Computed values

[PBEsol] CuSc2 (I4/mmm): formation energy = -0.13 eV/atom